Computed values

Task: estimate the r²SCAN+rVV10 result for the (010) face of TiPdSi2 in P2_1/m, monoclinic (7.0-Å-thick slab).
Answer: work function 4.6 eV

Q: What does DFT (PBE) give for a niobium dopant on a titanium site (next to 6 N) in Ti2HfCN2 in P3m1, trigonal (12.5% Nb doping, +1% biaxial strain in the (0001) plane)?
A: The lattice constant a is 3.147 Å, the lattice constant c is 7.537 Å, the mean distance from the doped site to its 6 nearest neighbours is 2.206 Å and the change in volume per atom is 0.363 %.

Q: What does DFT (PBEsol) give for the (010) face of TiVO4 in Cmmm, orthorhombic (6.5-Å-thick slab)?
A: The density of states within about 0.2 eV of the Fermi level is 0.245 states/eV per atom, the spin polarisation near the Fermi level is 97.42 % and the largest spin moment on one atom is 0.969 μB.

Q: What does HSE06@PBE give for InGaSSe in R3m?
A: The theoretical smallest direct gap is 1.056 eV.

Task: estimate the r2SCAN meta-GGA result for LaTi2BiO6 in R32, rhombohedral.
Answer: density of states within about 0.4 eV of the Fermi level 0.461 states/eV per atom

Q: What does MEAM (force field) give for the (001) face of B11 ZrAg (19.6-Å-thick slab)?
A: The surface energy is 2.5 J/m2.

Q: What does HSE06@PBE give for the (11-20) face of SnGeSi4 in P3m1, trigonal (8.1 Å thick hydrogen-passivated film)?
A: The theoretical smallest direct gap is 1.791 eV.

Task: estimate the HSE06@PBE result for the (100) face of Ga3PAs2 in Imm2, orthorhombic (7.9-Å-thick slab).
Answer: theoretical smallest direct gap 1.913 eV

Q: What does DFT-LDA give for a neutral S vacancy (site 4 of 4) in SiGe3S4Se4 in P1 (36-atom cell, from the pure elements)?
A: The formation energy is 1.4 eV.

Task: estimate the rSCAN result for a neutral As vacancy in C2As2Te in P-3m1 (35-atom cell, from the pure elements) (remark: doubtful: it includes the strain energy of another functional's geometry).
Answer: formation energy 2.4 eV

Task: estimate the DFT-LDA result for EuGe2-type CaSi2 in P-3m1, trigonal (remark: doubtful: it includes the strain energy of another functional's geometry).
Answer: formation energy -0.4 eV/atom
In the lab, CaSi2 (C12, R-3m) shows a formation enthalpy of -151 kJ/mol (298 K).

Q: What does DFT (PBE) give for the (111) face of L12 TiPd3 (8.9-Å-thick slab)?
A: The work function is 4.8 eV.

Q: What does TPSS give for a neutral Si-on-Ge antisite (site 6 of 8) in SnSi3Ge4 in P1 (32-atom cell, from the pure elements) (remark: doubtful: it includes the strain energy of another functional's geometry)?
A: The formation energy is 0.0 eV.

Q: What does r2SCAN meta-GGA give for a chlorine dopant on a tellurium site (site 1 of 2) in ScTe in P6_3/mmc, hexagonal (x_Cl = 25%)?
A: The density of states within about 0.4 eV of the Fermi level is 0.791 states/eV per atom.

Q: What does MACE-MPA-0 (machine-learned potential) give for a selenium dopant on a nitrogen site (next to 3 Hf and 3 Zr) in Hf2Zr2CN3 in R3m, rhombohedral (substituted fraction x = 1/12)?
A: The substitution energy is 4.0 eV.

Task: estimate the DFT (PBE) result for the (100) face of PdNiGe2 in Pmn2_1, orthorhombic (5.3-Å-thick slab).
Answer: density of states within about 0.2 eV of the Fermi level 0.441 states/eV per atom